Calculated properties

- GeHfIn2O7 (Cm): PBE (remark: without LO-TO splitting) highest-frequency Γ mode without LO–TO splitting 915 cm⁻¹